Q: What does HSE06 at r2SCAN's lattice give for Sc on Si's site next to interstitial C in 4H-SiC (P63mc) (4H polytype, charge 0, Cs symmetry)?
A: The bond length r(C–C) in the defect center is 1.292 angstrom.